First-principles data

Crystal	Space group	Case	Method	Result
ordered GeS<sub>0.5</sub>Te<sub>0.5</sub>	P2<sub>1</sub>/m	(100) surface plane, 17.3 Å thick layer	LAK	electron affinity χ 3.42 eV
Hf4CuZn3	P4/mmm	(110) surface, 11.4 Å film	PET-OMAD-S (machine-learned potential)	γ<sub>surf</sub> 1.87 J m⁻²